Calculated properties

Ga3Al3As2N4 [Cm, #8] by GGA-PBEsol -> formation energy -0.67 eV per atom
AuBiAsBr [R3m, #160], uniaxially strained by -0.8% along [1-100] by PBE+D3(BJ) -> volume 27.0 Å³ per atom
InNbO4 [P2/c], +1.8% shear strain between [001] and [010] by HSE06@PBE -> calculated smallest direct gap 5.165 eV
ordered Ge0.25Si0.75 [Cm, #8], uniaxially strained by -1.5% along [100] by GGA-PBEsol -> volume 20.6 Å³ per atom
CuAu-ordered In0.5Ga0.5Sb [P-4m2, #115], uniaxially strained by -0.8% along [100] by PET-OMat-S (machine-learned potential) -> volume 33.1 Å³ per atom
ordered Sc0.5Ga0.5N [C2/m, #12], (001) in-plane biaxial strain of +1% by GGA-PBE -> energy relative to the unstrained cell 2.076 meV/atom, mean in-plane stress, positive in tension 3.348 GPa
Ni3GeSi2 [Pmm2, #25], (001) in-plane biaxial strain of -1% by GGA-PBE -> longest distance from Ni to its first shell of neighbours 2.711 Å, strain normal to the (001) plane 0.587 %
Cd5Al3 [F222, #22] by PET-OMat-S (machine-learned potential) -> lowest optical phonon at the zone centre (negative if imaginary) 40.88 cm⁻¹
ordered MoS1.5Se0.5 [R3m, #160] by PBE+D3(BJ) -> volume 17.8 Å³ per atom
RuCoNi2Si8 [Cmmm, #65] by GFN1-xTB (tight binding) -> bulk modulus 123 GPa
BaSrZr2O6 [Fm-3m, #225], P = 8 GPa by rigid-ion Morse (force field) -> volume 14.0 Å³ per atom
ordered Mg0.25Zn0.75Se [P3m1, #156], +4.5% biaxial (0001) strain at constant perpendicular cell length by GGA-PBE -> mean distance to the nearest neighbour 2.541 Å, shortest distance from Se to its first shell of neighbours 2.515 Å, longest distance from Se to its first shell of neighbours 2.647 Å